Simulation summary

When half-Heusler PtSbSc is calculated with the RPA on a second structure type (on r2SCAN's orbitals), the relative energy ΔE of the ZrBeSi structure type (RPA) is 355 meV per atom and the magnitude of the RPA energy difference from the ZrBeSi-type phase is 355 meV per atom.